Calculations on MnGa4 [Im-3m] with PBE yield a magnetization M of 0.00 μB/atom.
Calculations on K2AuAlI6 [P4/mmm] with WC yield a DOS near E_F (about ±0.2 eV) of 0.096 states/eV per atom.